Compound, Case, Theory, Remark, Quadrupole coupling C_Q of ¹⁷O [MHz]
amorphous InGaZnO4 of low density (5.53 g/cm³), "O atom (bonded to 3 In; 3.07 Å from the defect) at an O vacancy (charge +2; the missing O was bonded to 2 In and 2 Zn; nearest metals In at 2.0 Å, Zn at 2.5 Å, In at 2.6 Å, Zn at 3.1 Å and Zn at 3.3 Å)", HSE06 on r2SCAN geometries, such values missed their lab check; a learned potential made the glass; includes a lasting rearrangement of the glass, 5.23